DFT results

At the r2SCAN+rVV10 with independent particles and HSE06's gap, at long wavelengths level, B10C10Cu4I5LiN10 [#1] (gap: HSE06, wavelength: 589, thickness: 500) shows a long-wave refractive index by independent particles of 2.51 and a long-wave birefringence by independent particles of 0.953.